BaPdS₂ (1 1 0) in Cmcm, 5.7 Å film by AM05 -> surface energy 0.40 J/m²
NiCuIn₄ (1 0 1) in P4/mmm, 10.7 Å film by PET-OMat-S (machine-learned potential) -> surface energy 0.67 J/m²
CdGa₄Sb₄S (112̄0) in R3m, 4.3 Å film by DFT-r2SCAN -> surface energy 0.42 J/m²
SrPtGa (112̄0) in P6̄m2, 10.8 Å film by DFT-r2SCAN -> surface energy 0.92 J/m²
Rh₅Zn (1 0 1) in P4/mmm, 5.2 Å film by DFT-r2SCAN -> surface energy 2.37 J/m²
Cs2CuAuCl6 in I4/mmm, (100) surface, 3.6 Å film by r2SCAN+SOC -> surface energy 0.18 J/m²
CaPdSeO₆ (112̄0) in P312, 5.0 Å film by DFT-PBEsol -> surface energy 1.19 J/m²
Co₂Pt (1 0 0) in Pnma, 7.7 Å film by DFT (LDA) (remark: doubtful: it includes the strain energy of another functional's geometry) -> surface energy 3.02 J/m²
Sr₂AgAl (0 1 0) in P2₁/m, 4.7 Å film by PET-OMAD-S (machine-learned potential) -> surface energy 0.59 J/m²
Mg2CdN2 in I4/mmm, (110) surface, 6.6 Å film by vdW-DF3-opt1 (remark: doubtful: it includes the strain energy of another functional's geometry) -> surface energy 0.74 J/m²
TiCu₄ (1 0 0) in I4/m, 11.6 Å film by EAM (force field) -> surface energy 1.77 J/m²
HfPt₂ (1 1 0) in I4/mmm, 12.1 Å film by DFT-HSE06 (remark: doubtful: it includes the strain energy of another functional's geometry) -> surface energy 1.48 J/m²
ZnCN₂ (1 1 0) in I4̄2d, 6.2 Å film by PET-OMAD-S+D3(BJ) (machine-learned potential) -> surface energy 0.47 J/m²
Au2AgAl in P4/mmm, (110) surface, 8.7 Å film by AM05 (remark: doubtful: it includes the strain energy of another functional's geometry) -> surface energy 1.19 J/m²
RbHS (0 1 0) in P2₁/m, 5.0 Å film by DFT-PBEsol -> surface energy 0.19 J/m²
Ti3ZnN in P63/mmc, (10-10) surface, 4.9 Å film by PET-OMAD-S (machine-learned potential) -> surface energy 1.75 J/m²
Y₄Sc₃ (1 0 1) in I4/mmm, 6.8 Å film by DFT-r2SCAN (remark: doubtful: it includes the strain energy of another functional's geometry) -> surface energy 1.15 J/m²
Ti₃MoRh₂ (1 1 0) in P4/mmm, 4.4 Å film by HSE12s (remark: doubtful: it includes the strain energy of another functional's geometry) -> surface energy 2.33 J/m²
V₅Pd (0 1 0) in C2/m, 9.1 Å film by WC (remark: doubtful: it includes the strain energy of another functional's geometry) -> surface energy 2.98 J/m²
Cd₂Hg₂ZnSe₅ (1 0 0) in I4̄m2, 4.2 Å film by r2SCAN+rVV10 (remark: doubtful: it includes the strain energy of another functional's geometry) -> surface energy 0.34 J/m²
La₂AuGe (1 1 0) in Fm3̄m, 10.5 Å film by optPBE-vdW (remark: doubtful: it includes the strain energy of another functional's geometry) -> surface energy 0.82 J/m²
TiCu₂Al (1 1 0) in Fm3̄m, 8.4 Å film by DFT-HSE06 (remark: doubtful: it includes the strain energy of another functional's geometry) -> surface energy 1.95 J/m²
TiNb4Mo5 in P4/mmm, (110) surface, 9.0 Å film by BEEF-vdW (remark: doubtful: it includes the strain energy of another functional's geometry) -> surface energy 2.53 J/m²
Mg₂CuInS₄ (1 0 0) in I4̄2m, 5.6 Å film by r2SCAN+D4 (remark: doubtful: it includes the strain energy of another functional's geometry) -> surface energy 1.22 J/m²
MgLa₂O₄ (1 1 0) in Cmce, 12.5 Å film by DFT (LDA) (remark: doubtful: it includes the strain energy of another functional's geometry) -> surface energy 1.47 J/m²
In5PAs4 in I4/mmm, (100) surface, 7.9 Å film by optPBE-vdW (remark: doubtful: it includes the strain energy of another functional's geometry) -> surface energy 0.55 J/m²
VNbO₄ (0 0 1) in C2/m, 6.2 Å film by GAM (remark: doubtful: it includes the strain energy of another functional's geometry) -> surface energy 0.42 J/m²
CsAcS₂ (112̄0) in R3̄m, 6.6 Å film by DFT-r2SCAN -> surface energy 0.67 J/m²
U2Cu4As5 in I4/mmm, (101) surface, 11.7 Å film by DFT-PBEsol -> surface energy 1.23 J/m²
NbAu2 in Cmcm, (001) surface, 4.8 Å film by DFT-r2SCAN -> surface energy 1.04 J/m²
In₂Te₃ (101̄1) in R3̄c, 9.2 Å film by rMS-RPBEl (remark: doubtful: it includes the strain energy of another functional's geometry) -> surface energy -0.08 J/m²
SrHOCl (112̄0) in P6₃mc, 6.2 Å film by r2SCAN+D4 (remark: doubtful: it includes the strain energy of another functional's geometry) -> surface energy 0.55 J/m²